With transition-state theory on HSE06-D3(BJ)//r2SCAN+rVV10, we obtain for MoO2Cl2 adsorbed on a full inhibitor layer of acetic acid (bound by AcOH + OH* → C2H3O2* + H2O; 3.4 per nm²), less one molecule per cell, on a-SiO2 with an OH site density of 4.1 sites/nm² (cell footprint 1.45 nm², gas pressure set to 10 Pa) (remark: not checked against measurements; one patch of a glass that a learned potential made; the slab has a lower form; with estimated vibrations) a log10 θeq of the intact molecule at 400 °C, neglecting reactions of -7.0.

With r2SCAN+rVV10, we obtain for the reaction O-H* + Hf(NMe2)4 → O-Hf(NMe2)3* + HNMe2 (Hf(NMe2)4 = tetrakis(dimethylamido)hafnium) at a full inhibitor layer of (dimethylamino)trimethylsilane (bound by SiMe3(NMe2) + H* → SiC3H9* + C2H7N; 2.5 per nm²) on amorphous HfO2 with 6.7 OH per nm² (1.19 nm² cell) (remark: one patch of a glass that a learned potential made) a Bader charge on the reacting O atom in the transition state of -1.32 e, a Bader charge on the reacting H atom in the transition state of 0.57 e, a Bader charge on the reacting Hf atom in the transition state of 2.48 e and a Bader charge on the reacting N atom in the transition state of -1.23 e.

Calculations on the gas-phase dissociative electron attachment e⁻ + Si(OMe)3(O2CH) → Si(OMe)2(O2CH)⁻ (rearranged) + OCH3 with B2GP-PLYP-D3(BJ)//ωB97X-D3(BJ) (remark: not checked against measurements) yield a thermodynamic threshold energy at 0 K of 3.35 eV.

Calculations on the Ir(CH2CHCHCH2)* + O* → Ir(CH2CHCCH2)* + OH* step on the (111) surface of Ir with optB88-vdW//rev-vdW-DF2 (remark: the same calculation in rev-vdW-DF2 missed its lab check) yield an activation barrier with respect to the separately adsorbed reactants of 1.74 eV.

Calculations on an O atom (bonded to 1 In, 1 Ga and 1 Zn at 1.83 to 2.25 Å) in amorphous InGaZnO4 (defect-free quenched configuration #5) with HSE06 on r2SCAN geometries (remark: such values missed their lab check; a learned potential made the glass) yield a ¹⁷O quadrupolar coupling constant C_Q of 6.03 MHz.

Calculations on an Ag_Si-H_i pair in diamond cubic silicon (spin magnetic moments of 1 and 2 μB in charge states +1 and 0, respectively) with HSE06 hybrid DFT (remark: the spin is unsure) yield a donor level (+/0) above Ev of 0.20 eV and a donor level (+/0) below Ec of 0.94 eV.

Calculations on the band of the symmetric Si-C stretch of CH3 bonded to Si (one mode per cell) at the reacting site after the step O-H* + SiMe3(NMe2) → O-SiMe3* + HNMe2 on hydroxylated (-111) face of monoclinic-phase ZrO2 with bridge-bonded OH at an areal density of 4.5 nm⁻² (supercell cross-section 1.3 nm²) with rev-vdW-DF2 (remark: the product may have lower forms) yield an average interatomic distance in the bonds that stretch of 1.879 Å.

Calculations on the bond scission of adsorbed Mo(CH2CHCHCH2)2 that gives Mo(CH2CHCHCH2)(CH2CHCCH2)* and H* on molybdenum (110) with harmonic transition-state theory on RPBE//rev-vdW-DF2 (remark: the barrier may be far too high, as the path may not begin at the reactant's lowest pose) yield a lg(k_fwd/s⁻¹) at 200 °C of 5.2, a lg(k_fwd/s⁻¹) at 300 °C of 6.6, a lg(k_fwd/s⁻¹) at 400 °C of 7.6 and a lg(k_rev/s⁻¹) at 300 °C, site-normalised, unit coverages of 4.1.

With ωB97M-V//ωB97X-D3(BJ), we obtain for the reaction CH2ClCH2Cl⁺(g) → CH2ClCH2(g) + Cl⁺(g) (parent molecule: 1,2-dichloroethane) (remark: not checked against measurements) a ΔE_diss(0 K) of 6.02 eV.

With r2SCAN meta-GGA, we obtain for polar orthorhombic (Pca21) HfO2 with Al on 6.25% of the cation sites, Si on 3.12% of the cation sites and compensating vacancies on 1.56% of the O sites (stress-free, one quasi-random Hf29Al2SiO63 cell, uniform polarization reversal with the polar and spacer layers swapping roles) (remark: not checked against measurements) a relative energy of the reversed state (initial state = 0, dopants not redistributed) of 18.1 meV per formula unit and a spontaneous polarization Ps (half the switched charge along c) of 34.1 μC/cm2.

With optB88-vdW//rev-vdW-DF2, we obtain for an adlayer of tmm on Al/Ru-terminated RuAl(110) (1.01 nm² cell, tmm: trimethylenemethane) (remark: not checked against measurements; a forced packing, past saturation) a ΔEf per adsorbate at 4.9 nm^-2 vs. CH4(g) and H2(g), mean of 4.14 eV and a ΔEf per adsorbate at 5.9 nm^-2 vs. CH4(g) and H2(g), mean of 4.71 eV.

With PBE0-D3(BJ)//ωB97X-D3(BJ), we obtain for the gas-phase dissociative ionization e⁻ + MeCp → C5H4 (SMILES [C]1C=CC=C1) + CH3⁺ + 2 e⁻ (parent molecule: methylcyclopentadienyl radical) (remark: not checked against measurements) a thermodynamic threshold energy at 0 K of 14.45 eV.

With transition-state theory on rev-vdW-DF2//r2SCAN+rVV10, we obtain for bis(dimethylamino)dimethylsilane adsorbed on bare platinum(111) (simulation cell cross-section 1.07 nm²) (remark: this method missed its lab check on desorption; its electronic state is in doubt) an Arrhenius activation energy of molecular desorption at 250 °C of 1.50 eV, a base-10 logarithm of the rate constant for desorption of the intact molecule in s⁻¹ at 150 °C of 2.9, a base-10 logarithm of the rate constant for desorption of the intact molecule in s⁻¹ at 250 °C of 6.4, a base-10 logarithm of the rate constant for desorption of the intact molecule in s⁻¹ at 350 °C of 8.7 and a base-10 logarithm of the rate constant for desorption of the intact molecule in s⁻¹ at 450 °C of 10.3.

Calculations on a Cl atom (bonded to 3 Rh of the surface) of reacted BCl3 (split into BCl2 (on Rh) and Cl (on Rh)) on clean (111) surface of rhodium (adsorption density 1.01 nm⁻²) with r2SCAN+rVV10 (remark: other products may be lower) yield a minimum Cl–Rh bond distance to the substrate of 2.41 Å, a largest Cl(adsorbate)–Rh(surface) bond distance of 2.43 Å and a height relative to the topmost heavy atom of the surface before adsorption of 1.9 Å.

With rev-vdW-DF2, we obtain for S_Pt in PtSi(011) (Si-terminated, site depth 4.0 Å) (lattice constants ordered b < a < c) a height h of S above the top atoms of the bare surface of -4.08 Å, an off-site displacement of S of 0.67 Å, a d_min(S–Si) of 2.24 Å, a d_min(S–Pt) of 2.46 Å, an atoms-in-molecules (AIM) charge of sulfur of -1.08 e and a maximal displacement magnitude among host atoms of 0.28 Å.

Calculations on one Na atom on free-standing pristine monolayer 1T-ZrS2 (where it lands) with r2SCAN+rVV10 (remark: the spin state depends on the k-mesh) yield a Hirshfeld-partitioned spin magnetization on Na of 0.00 Bohr magnetons and a total spin magnetic moment of 1 Bohr magnetons.

Calculations on Pd_Si in 4H-silicon carbide (4H structure, defect on Si_h with net charge -1 and 3 unpaired electrons, carrier scattering not included, mean over crystal directions) with HSE06 (partly with r2SCAN force constants) + T-matrix and Boltzmann transport (remark: the same calculation in r2SCAN missed its lab check on dopants that give free carriers; the defect's scattering is probably a little low; leaves out scattering by the defect's spin or reorientation; rough, as it's largely extrapolated to long waves; from a small supercell, whose images affect the defect strongly) yield a lattice thermal conductivity (LTC) with 1 × 10^21 defects/cm^3 at T = 300 K of 57.7 W/(m·K).

Calculations on polar Pca2₁ ZrO2 containing La on 6.25% of cation sites together with compensating O-site vacancies on 1.56% of O sites (0 GPa, one Zr30La2O63 quasirandom supercell, spatially uniform +P to −P switching, tetragonal pathway) with r2SCAN meta-GGA (remark: not checked against measurements) yield a ferroelectric switching barrier of 47.7 meV per formula unit, a relative energy of the reversed state (initial state = 0, dopants not redistributed) of 38.7 meV per formula unit and a spontaneous polarization Ps (half the switched charge along c) of 43.7 μC/cm2.

With LAK on r2SCAN geometries, we obtain for an O atom (bonded to 1 Ga and 2 Zn; 3.41 Å from the defect) at an O vacancy holding one H (charge -1; as H on metal; the missing O was bonded to 4 In; nearest metals In at 1.7 Å, In at 2.2 Å, In at 2.3 Å, In at 2.6 Å and In at 3.7 Å) in amorphous oxide with a metal composition of In:Ga:Zn = 5:1:6 (remark: such values missed their lab check; a learned potential made the glass; it may ionize in a larger cell; metals trap two of the electrons, and in HSE06 such forms are almost never as stable as charge +1) a ¹⁷O quadrupolar coupling constant C_Q of 3.64 MHz.

With PBEsol on HSE06 geometries, we obtain for P_Al in corundum (aluminum oxide) (charge +1, spin 1/2, about C3 symmetry, nucleus: P with 3 O at 1.64 Å, part of the defect and with the most spin) (remark: this charge is never the stable one; the isotropic part lacks core polarization; in a test radical the isotropic part was over 25% off the all-electron value) an A_iso(³¹P) of 5698 MHz and an axial hyperfine parameter b of phosphorus-31 (with A∥ = a + 2b) of 121 MHz.

With rev-vdW-DF2//r2SCAN+rVV10, we obtain for H2 adsorbed on a full inhibitor layer of butylphosphonic acid (bound by BuPO3H2 → PC4H10O3* + ½ H2; 5.4 per nm²) on bare tungsten(110) (simulation cell cross-section 1.48 nm²) (remark: r2SCAN+rVV10 missed its lab check on layers' densities and losses) a molecular E_ads, negative for exothermic adsorption of 0.03 eV.

Calculations on Mn_i in beta-gallium(III) oxide (optimal growth conditions for doping, Mn at -0.87 eV on a chemical-potential scale where the pure element is 0) with r2SCAN with HSE06 band edges (remark: a lower state may be missing; not checked against measurements) yield a formation energy (charge +2, Fermi level at VBM) of -3.38 eV, a formation energy (charge +1, Fermi level at VBM) of 0.26 eV and a formation energy ΔEf with the Fermi level at the center of the bandgap of 0.82 eV.

Calculations on Ruddlesden-Popper Sr4Ti3O10 with 4 Ca for Sr in 2 formula units (lowest arrangement found, stress-free, space group Aea2, the ideal Ruddlesden-Popper cell's axes a ≤ b) with PBEsol on r2SCAN+rVV10 geometries (remark: not checked against measurements; the Ruddlesden-Popper cell can't hold tilts that may lower it) yield an average Born effective charge of Ti along the a axis of 6.92 e, a bb component of the Born effective charge tensor averaged over Ti sites of 6.92 e, a mean Born effective charge Z*cc of Ti of 6.19 e, an average Born effective charge of O along the a axis of -3.05 e, a bb component of the Born effective charge tensor averaged over O sites of -3.05 e and a mean Born effective charge Z*cc of O of -2.91 e.

With HSE06 hybrid DFT, we obtain for Fe_Ga in alpha-gallium nitride (charge q = 0, 2S = 5) an on-site spring constant k_min of iron in the most compliant direction of 17.6 eV/Å², an on-site IFC of Fe (intermediate axis) of 18.7 eV/Å² and an on-site IFC of Fe (stiffest axis) of 18.7 eV/Å².